## BAs (F-43m) with Mg on 6.25% of the B sites (2.3×10²¹ cm⁻³), periodic array of neutral dopants, at the undoped r2SCAN lattice
r2SCAN meta-GGA results
remark: the same calculation in HSE06 missed its lab check
spin-orbit-induced change in the Drude effective mass of the dopant-free host with the same number of holes in rigid bands: 6 %

## inward diffusion of F at the Si-terminated TaSi2(10-12) surface, the most weakly bound atom of an adsorbed layer of 9.8 F atoms/nm² (10 per cell), with the others left on the surface, from its most stable site on the surface to that up to 2.15 Å deep
rev-vdW-DF2 results
remark: not checked against measurements; the layer reconstructs the surface, and other reconstructions may be lower; metastable, as a structure with a displaced host atom lies lower; a lower minimum on the outer side makes the barrier from there higher; the saddle leads to a state with another adatom moved
ZPE-uncorrected overall barrier: 3.17 eV
ΔE_ZPE (transition state minus initial state): -0.01 eV
ν0(300 °C): 4.7e+12 s⁻¹

## bare Ta(110), Cl atom (bonded to Si, and to 3 Ta of the surface) of intact adsorbed SiMe3Cl, coverage 0.81 per nm²
r2SCAN+rVV10 results
remark: at best metastable, as a reacted form is lower
bonded Cl–Si distance: 2.25 angstrom
shortest Cl–Ta_surf bond distance: 2.66 angstrom
distance from Cl to the farthest surface Ta atom bonded to it: 2.68 angstrom
height above the topmost non-hydrogen atom of the adsorbate-free surface: 2.0 angstrom

## B/P co-doped amorphous silica (3 B and 2 P per 14 Si, Si28B6P4O75 supercell), reaction B-O + H2S → B-SH + H-O of one molecule with one B-O bond, single site chosen for a low-energy product: bond length 1.36 Å, B under attack bound to 3 O, departing O bound to 1 B and 1 Si with a bond angle of 149°
r2SCAN on r2SCAN+rVV10 geometries results
remark: the same calculation in r2SCAN+rVV10 missed its lab check on reaction energies; the glass is a bond-switching model; other bonds change too
ΔE_rxn (vs. free molecule + empty glass, negative = favourable): 0.22 eV

## gas-phase dissociative electron attachment e⁻ + AsMe2(SiMe3) → AsMe(SiMe3) + CH3⁻
B2GP-PLYP-D3(BJ)//ωB97X-D3(BJ) results
remark: not checked against measurements
0 K thermochemical threshold energy: 2.66 eV

## α-cristobalite SiO2(101) surface with 4.9 single silanol groups per nm², band of the O-H stretch of OH bonded to Hf and Si (one mode per cell) at the reacting site before the step Hf-O-H* + Ti(OMe)4 → Hf-O-Ti(OMe)3* + MeOH (earlier: HfCl4 binds at O-H and loses Cl as HCl, then H2O replaces the grafted group's Cl with OH, releasing HCl (three times)), supercell cross-section 1.6 nm²
rev-vdW-DF2 results
remark: not checked against measurements
per-cell infrared absorption intensity for light polarized normal to the surface: 14 km/mol

## α-Ga2O3 (R-3c) with Mo on 6.25% of the Ga sites (2.6×10²¹ cm⁻³), periodic array of neutral dopants, at the undoped r2SCAN lattice, no spin-orbit coupling
TASK on r2SCAN geometries results
remark: not checked against measurements
atom-projected weight of Mo at the conduction band edge EC: 1.0 %
conduction band edge spin splitting (minority minus majority): 0.080 eV

## monoclinic hafnium(IV) oxide (space group P2_1/c), aluminum replacing hafnium paired with sulfur replacing oxygen, charge 0, spin 1/2, on the O site with 3 Hf at a mean 2.08 Å, about C1 symmetry, nucleus: Hf with 7 O at 2.08 to 2.24 Å and 1 S at 3.02 Å, 3.02 Å from the atom with the most spin
DD-PBE0 on HSE06 geometries results
remark: this charge is never the stable one; the isotropic part lacks core polarization
¹⁷⁷Hf Fermi contact hyperfine interaction: -11.6 MHz
axial part (A∥ − A_iso)/2 of the ¹⁷⁷Hf hyperfine tensor: 0.35 MHz

## vitreous Al2SiO5, one Kr atom, at one cell's bottleneck, in a ring of 5 Al, 1 Si and 6 O atoms, centred 1.09 Å from the nearest atom of the undisturbed glass, closest contact Kr to Al 2.42 Å, at the transition state
r2SCAN+rVV10 results
remark: a learned potential made the glass; bonds of the glass change
harmonic vibrational frequency of the guest's highest mode with the glass atoms frozen: 210 cm^-1
2nd highest guest harmonic frequency in the frozen-host approximation: 180 cm^-1

## Ge(110) surface with each topmost Ge atom bonded to one H atom, etch step (*Ge)(*GeH)2GeH + Br(g) → (*Ge)(*GeH)2Ge• + HBr(g) (Br• taking H), supercell cross-section 1.36 nm²
rev-vdW-DF2//r2SCAN+rVV10 results
remark: r2SCAN+rVV10 missed its lab check on barriers; a barrierless path may exist; a higher saddle may lie on the way; a lower path may exist; other bonds change too; semilocal DFT tends to lower or remove radicals' barriers; the etchant has already bound at the start; the saddle covers only part of the step; the saddle may be that of another motion
backward activation energy Ea,b (adsorbed products as reference): 0.27 eV

## amorphous indium gallium zinc oxide with an atomic ratio of In:Ga:Zn = 3:1:2, O atom (neighbours Ga at 1.85 Å (which has 4 O), Zn at 1.96 Å (3 O), In at 2.06 Å (5 O), Zn at 2.43 Å (6 O); 2.9 Å from the defect) at an O vacancy holding two H (charge 0; as two H on metals; the missing O was bonded to 1 In and 2 Zn; nearest metals Zn at 2.0 Å, In at 2.0 Å, Zn at 2.3 Å, In at 3.2 Å and Ga at 3.5 Å)
HSE06 ΔSCF on r2SCAN geometries results
remark: not checked against measurements; a learned potential made the glass
XPS chemical shift ΔEb of the O 1s level relative to its mean in the defect-free film: 0.48 eV

## single hydrogen atom on the (111) face of palladium
DFT (PBEsol) results
remark: the same calculation in r2SCAN+rVV10 missed its lab check on barriers
lowest hopping diffusion barrier: 0.168 eV

## Si-doped InAlP2 (P-4m2, 1.4×10²¹ cm⁻³, 12.5% of Al sites substituted), periodically doped ordered alloy, neutral impurities, r2SCAN cell parameters from before doping, excluding SOC
LAK on r2SCAN geometries results
remark: the same calculation in HSE06 missed its lab check
optical effective mass of the undoped host in the rigid-band approximation at the same electron concentration: 0.489 m₀
ħω_p (unscreened, undoped host in the RBA, equal electron density): 1.96 eV

## W (space group Pm-3n), Bi on W's site, the lowest of the inequivalent sites
r2SCAN meta-GGA results
net Bader charge of bismuth: -0.48 e
atomic magnetic moment of bismuth: 0 μ_B
relaxation volume: 5.8 Å³
shortest Bi-W interatomic distance: 2.90 angstrom

## aqueous species Ni(NH3)6³⁺, octahedral coordination, spin doublet
ωB97M-V/SMD//B3LYP-D4 with no outer waters results
lowest Wiberg bond order of nickel to ammonia nitrogen: 0.23
maximum nickel-ammonia Wiberg bond order: 0.39

## h-boron nitride (space group P6_3/mmc), beryllium replacing boron paired with silicon replacing boron, at the measured lattice, charge -1, spin 1/2, about C1 symmetry, nucleus: Si with 3 N at 1.66 to 1.70 Å, part of the defect and with the most spin
r2SCAN on HSE06 geometries results
remark: this charge is never the stable one
local spin population from Voronoi analysis: 0.564 electrons